DFT results

With AMSET without the carriers' screening of phonons (r²SCAN's bands fitted to HSE06's, with spin-orbit coupling), we obtain for Cu<sub>4</sub>TiTeSe<sub>3</sub> (space group R3m, #160) (temperature: 300, bands: hse06, carriers: electrons, doping: 19) an AMSET-predicted Seebeck coefficient α at 300 K for 10¹⁹ cm⁻³ electron doping of -586 uV/K, an AMSET-calculated power factor (PF) at 300 K, maximised over electron concentration of 39.6 μW/(cm K²), a (S²σ)_max along the best-performing axis (n-type, T = 300 K, AMSET) of 40.3 μW/(cm K²), a thermoelectric power factor (PF) anisotropy ratio, best/worst axis, with electron doping optimised for the best axis (AMSET, T = 300 K) of 1.0 and a maximum n-type thermoelectric figure of merit at 300 K for an assumed κ<sub>L</sub> of 0.83.
Calculations on YB12 (space group Fm-3m) with r2SCAN meta-GGA yield a shear modulus of 211 GPa and an E of 482 GPa.
Calculations on Cu3TaTe4 (space group P-43m) (temperature: 300) with Boltzmann equation in PET-MAD, on a structure that the potential relaxed and DFT didn't yield a mean lattice thermal conductivity κ<sub>L</sub> at 300 K (BTE, machine learning potential) of 5.80 W/m·K, a largest principal value of the lattice thermal conductivity tensor at 300 K (machine learning interatomic potential, phonon BTE) of 5.80 W/m·K, a lattice thermal conductivity along the least conductive direction at 300 K (BTE, machine-learned potential) of 5.80 W/m·K, a lattice thermal conductivity anisotropy ratio κ<sub>max</sub>/κ<sub>min</sub> at 300 K (BTE, machine-learned potential) of 1.00, a mean lattice contribution to the thermal conductivity at 300 K with all elements monoisotopic (Boltzmann equation, machine-learnt potential) of 5.88 W/m·K and a mean relative phonon linewidth at 300 K (BTE, machine-learning potential) of 1.36 %.
Calculations on a (112) slab of osmium beryllium germanide (OsBeGe) (space group P4/nmm, #129) with r2SCAN meta-GGA yield a WF of 5.0 eV.
Calculations on barium thorium telluride (BaThTe<sub>3</sub>) (space group Pnma, #62) (temperature: 900, bands: hse06, carriers: holes, doping: 19) with r²SCAN's bands fitted to HSE06's (with spin-orbit coupling) yield a bandgap of the input band structure (HSE06 with SOC) of 1.10 eV.
Calculations on a (001) slab of iron ruthenium silicide (FeRuSi<sub>4</sub>) (space group Cmce, #64) (no spin) with r2SCAN meta-GGA (remark: may be polar) yield a surface energy per unit area of 2.1 J/m².
Calculations on In4AsP3 (space group P63mc) with an optimally tuned hybrid with spin-orbit coupling yield a calculated E<sub>g</sub> of 1.2 eV.
With DFT (PBEsol), we obtain for SrSc3Te6 (space group C2/m) a net magnetization of 0.0 μB per atom.